r2SCAN on HSE06 geometries run on rutile SnO2 (P42/mnm, no. 136), substitutional Au on the Sn site (Au_{Sn}), charge 0, spin 1/2, about C2h symmetry, nucleus: O with 1 Au at 2.02 Å and 2 Sn at 2.09 Å, 2.02 Å from the atom with the most spin, mean of 2 alike finished: quadrupole coupling eQVzz/h of ¹⁷O = 9.02 MHz, net spin on the atom (in its Voronoi cell) = 0.020 electrons
r2SCAN run on Si dangling bond with two Si and one O back bonds near the Si(001)/HfSiO4 interface, 0.6 Å into the Si from interface 2, the lower (001) face of Si against HfSiO4, total charge 0, reaction: Si-H → bare Si + H on a nearby anion (remark: one path at one site in one model; only H's modes are counted, with one too many at the saddle; the same calculation in HSE06 missed its lab check) finished: zero-point correction to the forward barrier (with hydrogen) = 0.047 eV, zero-point correction to the forward barrier (with deuterium) = 0.033 eV, zero-point correction to the reverse barrier (with hydrogen) = -0.046 eV, zero-point correction to the reverse barrier (with deuterium) = -0.032 eV, zero-point correction to the reaction energy (with hydrogen) = 0.093 eV, zero-point correction to the reaction energy (with deuterium) = 0.065 eV
r2SCAN ΔSCF on HSE06 geometries run on a-Al2O3/a-InGa3Zn2O8 stack, Ga atom (bonded to 3 O at 2.00 to 2.21 Å; 1.8 Å from the defect's centre; 0.9 Å into the amorphous Al2O3 from the interface) at an O vacancy (charge 0; 1.9 Å into the amorphous Al2O3 from the interface) in a stack (remark: atoms' shifts narrowly missed their lab check; one small model of the interface) finished: core-level Ga 2p binding-energy shift (relative to the same atom without the defect) = -0.86 eV
LDA run on Li and Ta co-doped wurtzite GaN (16.7% and 16.7% of cation sites, respectively), stress-free, one quasi-random Ga32Li8Ta8N48 cell (remark: not checked against measurements) finished: lattice constant a = 3.231 Å, lattice constant c = 5.068 Å
PW6B95-D3(BJ)//ωB97X-D3(BJ) run on gas-phase insertion Ru(CH3)Cp(CO)2 + SiF2 → Ru(SiF2CH3)Cp(CO)2 (remark: the same calculation in ωB97M-V missed its lab check on activation energies; one step's saddle wasn't found in DFT) finished: transition-state enthalpy at 298 K (relative to the separated reactants, singlet path, step 1 of 2) = 67.7 kJ/mol
r2SCAN with semicore states run on am-Ga2O3, O atom (bonded to 3 Ga at 1.86 to 1.93 Å) (the lower in coupling of 2 such), defect-free, quenched sample 6 (remark: such values missed their lab check; a learned potential made the glass) finished: quadrupole coupling C_Q of ¹⁷O = 5.46 MHz
HISS + one-dimensional multiphonon theory with HSE06 coupling run on wurtzite ZnO (P63mc, no. 186), substitutional Ni on the Zn site (Ni_{Zn}), net spin 3 μB at charge +1 and 2 μB at charge 0 (remark: from an extrapolated curve; other routes probably dominate; such values missed their lab check badly, and real capture can be far faster) finished: direct multiphonon capture cross-section at 300 K (electron capture at charge +1) = 1.1e-20 cm²
HSE06-D3(BJ)//r2SCAN+rVV10 with a ωB97M-V cluster correction run on dimerized Ge(100)-(2×1) with one terminal Ge-H bond per dimer atom, etch step (*Ge)2(*GeH)GeBr + HBr(g) → (*Ge)2GeBr2 + *GeH2 (HBr breaking the Ge-Ge dimer bond), 1.28 nm² cell (remark: not checked against measurements) finished: adsorption energy before reaction (negative if bound) = -0.23 eV, reaction energy (from the separated reactants to the product) = -0.09 eV
r2SCAN-D4/SMD//B3LYP-D4 run on splitting of the silicon model compound SiH(SiH3)2-SiH3 at the Si-Si bond by HF in water, 6 further explicit waters, etchant at 1 mol/L, direct path with no adduct (remark: this method missed its lab check; the change with temperature is unreliable) finished: log10 of the Eyring rate per bond in s⁻¹ (80 °C, 1 mol/L of etchant) = -6.7
B3LYP-D4/C-PCM run on second transition state in the aqueous cleavage of the Mo-N bond of MoO2(OH)-NHMoO2OH (a cluster model of the oxidised surface of a nitride of Mo) by F⁻, 3 further explicit waters, etchant at 1 mol/L, a path on which the metal first binds the new group; at this point: Mo-N breaks finished: Mo-N distance (bond to the leaving group) = 3.237 Å, magnitude of the imaginary frequency = 49 cm-1
LAK on r2SCAN geometries run on amorphous Ga-Zn oxide (Ga:Zn = 1:2), Zn atom (bonded to 4 O at 1.94 to 2.12 Å), defect-free, quenched sample 3 (remark: such values missed their lab check; a learned potential made the glass) finished: quadrupole coupling C_Q of ⁶⁷Zn = 13.3 MHz
r2SCAN run on an extra Mo atom in amorphous Y2O3, charge 0, mean over cells (remark: a learned potential made the glass; charge or spin leaves the guest in some cells) finished: Bader charge of Mo (at the start of migration) = 0.56 e, net spin moment (at the start of migration) = 2 μB, distance from Mo to its nearest atom (at the start of migration) = 2.05 Å, strain energy of the glass (at the start of migration) = 0.00 eV